Within RPBE ΔSCF on r2SCAN+rVV10 geometries, a Mo atom (bonded to 6 C) of intact adsorbed Mo(CO)6 on Mo(110) with one threefold-site O atom per two top-layer Mo atoms (2×1 periodicity) (adsorption density 0.89 nm⁻²) (remark: its lab check passed, but had no case like this; at best metastable, as a reacted form is lower; less sure for a transition metal in a compound) is found to have a BE(Mo 3d5/2) relative to the Fermi edge with single-line experimental calibration of 227.95 eV and a Mo 3d5/2 BE shift from the substrate signal of 0.05 eV.